optB88-vdW//rev-vdW-DF2 run on Hf(NH2)CpCl adsorbed on Hf/N-terminated HfN(100) (remark: the same calculation in rev-vdW-DF2 missed its lab check) finished: formation energy w.r.t. Hf(s) + CH4(g) + HCl(g) + NH3(g) + H2(g) = -0.09 eV
optB88-vdW//rev-vdW-DF2 run on Rh(C2H4)2Cp adsorbed on Rh(100) (remark: the same calculation in rev-vdW-DF2 missed its lab check; an adsorbate's ring lies on the surface, and has nearly left its metal; some starts fell apart, so it may be short-lived) finished: formation energy (against Rh(C2H4)2Cp(g)) = -3.25 eV, formation energy (reference species: Rh(s), CH4(g), H2(g)) = 7.11 eV
RPBE//rev-vdW-DF2 run on adsorbed SiH3SiHSiH3 on the Si-terminated CoSi2(111) slab with a preadsorbed iPr-amd coverage of 1.3 nm⁻², 1.49 nm² cell, iPr-amd: N,N'-diisopropylacetamidinate (remark: the same calculation in rev-vdW-DF2 missed its lab check on clean surfaces; an adsorbed state may be short-lived) finished: formation energy relative to SiH4(g) and H2(g) = 1.13 eV
optB88-vdW//rev-vdW-DF2 run on CH2CH adsorbed on Al/Cu-terminated η2-CuAl(001) (axes b < c < a) (remark: the same calculation in rev-vdW-DF2 missed its lab check) finished: formation energy relative to CH4(g) and H2(g) = 1.84 eV
optB88-vdW//rev-vdW-DF2 run on RhCl on the Al/Rh-terminated (110) surface of RhAl at an initial CH coverage of 7.9 nm⁻², lateral cell area: 1.01 nm² (remark: the same calculation in rev-vdW-DF2 missed its lab check on clean surfaces; the surface itself rearranges; the search may have missed a lower arrangement of the layer) finished: formation energy (reference species: Rh(s), HCl(g), H2(g)) = -1.31 eV, change in adsorption energy relative to the clean surface (positive = weaker binding) = -1.03 eV
DFT-r2SCAN run on vacant O site in amorphous In–Sn–Zn oxide (In:Sn:Zn = 4:1:1), site-averaged, Fermi level at the conduction band minimum (n-type limit), ½O2 reference (remark: a learned potential made the glass; not checked against measurements) finished: energy required to form the defect in charge state +2 = 1.78 eV
optB88-vdW//rev-vdW-DF2 run on H* on Si-terminated Mo3Si(110) with Cl preadsorbed at a coverage of 8.9 nm⁻², lateral cell area: 1.35 nm² (remark: the same calculation in rev-vdW-DF2 missed its lab check on clean surfaces) finished: formation energy E_f with respect to gaseous H2 = -0.14 eV, change in adsorption energy relative to the clean surface (positive = weaker binding) = -0.12 eV
rev-vdW-DF2 run on cyclic C(CH2CH2)CHCHCHCH adsorbed on the Ir(100) surface (remark: this method missed its lab check) finished: formation energy relative to CH4(g) and H2(g) = 4.04 eV
optB88-vdW//rev-vdW-DF2 run on CH2CH2I on Cl/Ru(0001) at an Cl precoverage of 5.9 atoms/nm², lateral cell area: 1.02 nm² (remark: the same calculation in rev-vdW-DF2 missed its lab check on clean surfaces) finished: formation energy w.r.t. CH4(g) + HI(g) + H2(g) = 0.95 eV
HSE06+D3(BJ) run on near-interface V_W in a-HfO2/1L WSe2, 3.2 Å into the monolayer WSe2 from interface 1, at a site bonded to 6 Se, Fermi level at the VBM of monolayer WSe2, against bcc W (remark: one site in one model; the carrier is trapped on other atoms nearby; a hybrid's energy for a metal is a doubtful reference; not checked against measurements) finished: formation energy of the -2 charge state = 7.01 eV
DFT-HSE06 run on C interstitial near the nitrided SiO2/4H-SiC interface on the polar (0001) and (000-1) faces, 1.8 Å into the amorphous SiO2 from interface 1, the Si face, (0001), of 4H-SiC against nitrided SiO2, bonded to 1 C + 1 H at charge +2, bonded to 1 C + 2 Si at charge -2, Fermi level at the VBM of 4H-SiC, against graphite (remark: one site in one model; the defect moves or rebonds away from this site; not checked against measurements) finished: formation energy of the +1 charge state = -0.22 eV, formation energy of the 0 charge state = 0.29 eV
HISS run on Ga_As centre near the interface of Al2O3-capped In0.5Ga0.5As(110), 3.1 Å into the In0.5Ga0.5As from interface 1, the upper (110) face of In0.5Ga0.5As against Al2O3, at a site bonded to 2 Ga + 2 In, Fermi level at the VBM of In0.5Ga0.5As, against α-Ga and grey As (remark: one site in one model; a hybrid's energy for a metal is a doubtful reference; not checked against measurements) finished: formation energy of the +2 charge state = 1.88 eV, formation energy of the +1 charge state = 2.16 eV, formation energy of the 0 charge state = 2.14 eV, formation energy of the -1 charge state = 3.04 eV, formation energy of the -2 charge state = 3.94 eV
DFT-r2SCAN run on vacant O site near the interface of orthorhombic-phase Hf0.5Zr0.5O2(100) on amorphous Al2O3, 2.9 Å into the amorphous Al2O3 from interface 2, at a site bonded to 3 Al, Fermi level at the VBM of orthorhombic Hf0.5Zr0.5O2, against O2 molecules (remark: one site in one model; a lower structure may be missing; not checked against measurements) finished: formation energy of the +2 charge state = -1.94 eV
optB88-vdW//rev-vdW-DF2 run on OH on Br/Mo(321) at an Br precoverage of 6.3 atoms/nm², lateral cell area: 1.11 nm² (remark: the same calculation in rev-vdW-DF2 missed its lab check on clean surfaces) finished: formation energy relative to H2O(g) and H2(g) = -1.37 eV, change in adsorption energy relative to the clean surface (positive = weaker binding) = 0.49 eV
HISS run on a-Y2O3/a-SiO2 interface with a nearby oxygen vacancy, with the Fermi level at the a-Y2O3 VBM and O2 molecules as reference state, 0.2 Å into a-SiO2 from interface 1, bonds to 2 silicon and 1 yttrium (remark: one site in one model; not converged with the cell's size; not checked against measurements) finished: formation energy of the +2 charge state = 2.21 eV
optB88-vdW//rev-vdW-DF2 run on cyclo[C(CH2)CCCHCH] on the Al-terminated (110) surface of D0₂₃ ZrAl3 (remark: the same calculation in rev-vdW-DF2 missed its lab check) finished: formation energy relative to CH4(g) and H2(g) = 6.47 eV
DFT-HSE06 run on vacant O site in amorphous In–Ga–Zn oxide (In:Ga:Zn = 4:2:3), mean over 5 sites with 2 In + 1 Ga + 1 Zn around the O site, Fermi level at the conduction band minimum, against ½O2 (remark: a learned potential made the glass; not checked against measurements) finished: energy required to form the defect in charge state +2 = 2.65 eV
HISS run on a Si vacancy near the interface of Si4O5N2 on Si(001), 7.7 Å into the Si from interface 1, at a site bonded to 4 Si, Fermi level at the VBM of Si, against Si (remark: one site in one model; a nearby site is lower; a lower state of another sort isn't counted; not checked against measurements) finished: formation energy of the +1 charge state = 4.08 eV
optB88-vdW//rev-vdW-DF2 run on AlH adsorbed on Al-terminated NiAl(100) (remark: the same calculation in rev-vdW-DF2 missed its lab check) finished: E_f relative to Al(s) and H2(g) = -0.89 eV
DFT-r2SCAN run on N on O's site near the interface of amorphous HfO2 on amorphous InGaZn4O7, 2.8 Å into the amorphous HfO2 from interface 2, at a site bonded to 3 Hf + 1 Zn, Fermi level at the VBM of amorphous InGaZn4O7, against N2 molecules and O2 molecules (remark: one site in one model; includes a wider rearrangement of the stack; not converged with the cell's size; not checked against measurements) finished: formation energy of the +5 charge state = -0.17 eV, formation energy of the +4 charge state = 0.93 eV, formation energy of the +1 charge state = 3.66 eV
DFT-r2SCAN run on an N vacancy near the interface of Si3N4 on GaN(1-100), 1.3 Å into the amorphous Si3N4 from interface 2, at a site bonded to 3 Si, Fermi level at the VBM of GaN, against N2 molecules (remark: one site in one model; the defect moves or rebonds away from this site; not converged with the cell's size; not checked against measurements) finished: formation energy of the +3 charge state = -2.72 eV, formation energy of the +2 charge state = -1.35 eV
DFT-r2SCAN run on interstitial O near the a-SiO2/a-InGaZnO4 interface in structure model 2, 1.1 Å inward from interface 2 in amorphous SiO2, bonded to 1 In + 1 O at q = +1 and to 3 In at q = -2, Fermi level at a-InGaZnO4 VBM, chemical potentials from O2 molecules (remark: one site in one model; the defect moves or rebonds away from this site; not checked against measurements) finished: formation energy of the 0 charge state = 1.26 eV
HISS run on substitutional Si on the Ga site near the interface of Si3N4 on the polar faces of Al0.25Ga0.75N, 5.8 Å into the Al0.25Ga0.75N from interface 1, the metal face, (0001), of Al0.25Ga0.75N against Si3N4, at a site bonded to 4 N, Fermi level at the VBM of Al0.25Ga0.75N, against Si and α-Ga (remark: one site in one model; a hybrid's energy for a metal is a doubtful reference; not checked against measurements) finished: formation energy of the +1 charge state = -3.85 eV
RPBE//rev-vdW-DF2 run on Ru(cyclo[CCHCHCHCHCH]) at the Al/Ru mixed-terminated RuAl(110) surface (remark: the same calculation in rev-vdW-DF2 missed its lab check; an adsorbate's ring lies on the surface, and has nearly left its metal) finished: formation energy (reference species: Ru(s), CH4(g), H2(g)) = 8.02 eV